Computed values

compound  space group  system  method  calculated minimum direct energy gap [eV]
tetragonal Nb9AsO25  P4/n  +3% uniaxial strain along [110]  HSEsol  3.779